First-principles data

| Crystal | Case | Method | Remark | Result |
|---|---|---|---|---|
| amorphous InGaZnO<sub>4</sub> (a-InGaZnO<sub>4</sub>) | O atom (of a hydroxyl; neighbours Zn at 1.99 Å (which has 5 O), Ga at 2.01 Å (5 O), Zn at 2.25 Å (4 O); H at 0.989 Å; 0.99 Å from the defect) at interstitial H (charge +1; as a hydroxyl; nearest metals Ga at 2.5 Å, Zn at 2.5 Å, Zn at 2.7 Å, Ga at 2.7 Å and Ga at 2.8 Å) | LAK on r2SCAN geometries | such values missed their lab check; a learned potential made the glass; includes a lasting rearrangement of the glass | C_Q(¹⁷O) -5.06 MHz; quadrupolar asymmetry 0.71 |
| amorphous Si<sub>3</sub>N<sub>4</sub> film surface with NH<sub>2</sub> and NH site densities of 4.3 and 4.3 nm⁻², respectively | Mo(CO)6 adsorbed on a full inhibitor layer of CF3COOH (bound by CF3COOH + NH2* → C2O2F3* + NH3; 3.4 per nm²), less one molecule per cell,, 1.16 nm² cell | r2SCAN+rVV10 | not checked against measurements; one patch of a glass that a learned potential made; the slab has a lower form | molecular E<sub>ads</sub>, negative for exothermic adsorption -0.69 eV |
| diamond cubic Si | antimony–oxygen complex (Sb<sub>Si</sub>–O<sub>i</sub>), charge +1, C1 but nearly Cs symmetry, local vibrational mode: the 2nd highest of 2, mostly of atoms other than the defect's O | r2SCAN | - | harmonic frequency 626 1/cm; harmonic mode frequency ω (64-site supercell, Brillouin zone sampled at one point) 633 1/cm |
| the reaction MoCp2* + O* → Mo(cyclo[CCHCHCHCH])(Cp)* + OH* on Mo(321) | - | rev-vdW-DF2 | this method missed its lab check; the barrier may be far too high, as the path may not begin at the reactant's lowest pose | E<sub>TS</sub> − E<sub>IS</sub>, with the reactants adsorbed separately as the initial state 1.57 eV |
| ZnO (P63mc) at a doping level of 1.2×10²¹ cm⁻³ (2.78% substitution of Zn by Mo) | periodic array of neutral dopants, at the undoped r2SCAN lattice, site symmetry 3m, no spin-orbit coupling | LAK on r2SCAN geometries | not checked against measurements | mean energy of the second-lowest majority-spin Mo d level in the conduction band (above the valence band edge) 3.46 eV; bottom of the second-lowest majority-spin Mo d level in the conduction band (above the valence band edge) 3.23 eV; top of the second-lowest majority-spin Mo d level in the conduction band (above the valence band edge) 3.99 eV; filling of the second-lowest majority-spin Mo d level in the conduction band 0.0 %; share on Mo of the second-lowest majority-spin Mo d level in the conduction band 56 % |
| amorphous In-Ga-Zn-O (In:Ga:Zn = 3:2:1) | In atom (neighbours O at 2.03, 2.07, 2.11 and 2.17 Å; nearest metal Ga at 3.24 Å; 4.17 Å from the defect) at an O vacancy (charge +1; the missing O was bonded to 1 In, 2 Ga and 1 Zn; nearest metals In at 2.0 Å, Ga at 2.0 Å, Zn at 2.5 Å, Ga at 2.5 Å and Ga at 3.5 Å) | HSE06 on r2SCAN geometries | not checked against measurements; a learned potential made the glass; this method's Ga and In couplings were 30 to 70% too small in two measured radicals; the isotropic part lacks core polarization; this form is never the stable one in HSE06 | ¹¹⁵In Fermi contact hyperfine coupling -34.4 MHz; ¹¹⁵In hyperfine coupling tensor principal component (smallest in magnitude) -32.8 MHz; principal ¹¹⁵In hyperfine coupling constant of intermediate magnitude -34.5 MHz; ¹¹⁵In A-tensor principal value (largest by absolute value) -35.9 MHz |
| reaction CoCp(CO)2(g) + SiHCl3(g) + 3/2 H2(g) → CoSi(s) + CpH(g) + 2 CO(g) + 3 HCl(g) | - | ωB97M-V with measured sublimation enthalpies and rev-vdW-DF2's formation energy of the solid | this method missed its lab check | enthalpy of reaction at 298 K 0.96 eV |
| the aqueous half-reaction [Ir(NH3)2(H2O)4]⁴⁺ + e⁻ ⇌ [Ir(NH3)2(H2O)4]³⁺ | - | r2SCAN-D4/SMD//B3LYP-D4 with 12 explicit outer waters | the method's mean absolute error on like measurements is 0.30 V; a ligand is largely a radical, so the oxidation state is only formal | standard reduction potential E° versus the standard hydrogen electrode 3.30 V |